AuFeY<sub>2</sub> in P4/mmm, #123, +1.5% biaxial strain in the (001) plane, other dimensions held; r2SCAN (remark: doubtful); magnetic moment per atom 0.5 μ_B/atom
Au<sub>2</sub>Ti in I4/mmm, #139, +3.6% shear strain between [100] and [001]; PBEsol; magnetic moment per atom 0.1 μ_B/atom
MnBi2O6 in P-31m, on the lattice of MgBi2O6; PBEsol+U; magnetic moment per atom 0.4 μ_B/atom
RhNiCs<sub>2</sub>S<sub>4</sub> in P2/c, #13, -2% uniaxial strain along [010]; HSE12; magnetic moment per atom 0.1 μ_B/atom
RuPbO<sub>3</sub> in Pnma, #62, at 2 GPa; HSE06; magnetic moment per atom 0.4 μ_B/atom
Pt3Mn4Cu in I4/mmm, at 15 GPa; PBEsol (remark: doubtful); magnetic moment per atom 1.2 μ_B/atom
Mn<sub>2</sub>Ba<sub>3</sub>O<sub>5</sub> in Immm, #71, on the lattice of Ba3Cu2O5; PBEsol; magnetic moment per atom 0.7 μ_B/atom
ScIrBa<sub>2</sub>O<sub>6</sub> in Fm-3m, #225; MS0; magnetic moment per atom 0.2 μ_B/atom
RbIn2TiCl6 in R3, +1.5% biaxial strain in the (0001) plane, other dimensions held; AM05; magnetic moment per atom 0.1 μ_B/atom
Ga<sub>2</sub>Co<sub>3</sub>Mn in P-3m1, #164, at 6 GPa; PBEsol; magnetic moment per atom 0.7 μ_B/atom
FeNaO<sub>6</sub>I in P312, #149, at 5 GPa; PBEsol+U; magnetic moment per atom 0.4 μ_B/atom
ErPSe<sub>4</sub> in I4<sub>1</sub>/amd, #141; r2SCAN+SOC; magnetic moment per atom 0.5 μ_B/atom
trigonal BaNiO2 in P3_121, spins parallel; PBEsol+U; magnetic moment per atom 0.5 μ_B/atom
CuNi in P3m1, #156, at 4 GPa; WC; magnetic moment per atom 0.2 μ_B/atom
MoMnAs<sub>2</sub> in Pmn2<sub>1</sub>, #31, spins 90° spiral; HSE06; magnetic moment per atom 0.0 μ_B/atom
AgPd<sub>3</sub>Fe in Cmcm, #63; PBEsol; magnetic moment per atom 0.8 μ_B/atom
ZrVF6 in I4/mmm; PBEsol+U; magnetic moment per atom 0.0 μ_B/atom
GaFeRbF<sub>6</sub> in P312, #149, +3.6% shear strain between [0001] and [1-100]; PBEsol; magnetic moment per atom 0.4 μ_B/atom
Ni<sub>4</sub>CoPd in Pmmm, #47; PBEsol; magnetic moment per atom 0.8 μ_B/atom
CsVCl3 in P63/mmc, +1% biaxial strain in the (0001) plane; N12 (remark: doubtful: the run may have ended in a false, metastable or unconverged electronic or spin state); magnetic moment per atom 0.5 μ_B/atom
OsKF<sub>6</sub> in R-3, #148; DD-r2SCANH; magnetic moment per atom 0.4 μ_B/atom
RuMn<sub>7</sub> in Im-3m, #229; PBEsol; magnetic moment per atom 1.1 μ_B/atom
Al<sub>2</sub>Hg<sub>2</sub>FeMn<sub>3</sub> in Fmmm, #69; AM05; magnetic moment per atom 1.3 μ_B/atom
VMo<sub>3</sub>Se<sub>8</sub> in P-6m2, #187; AM05+SOC; magnetic moment per atom 0.1 μ_B/atom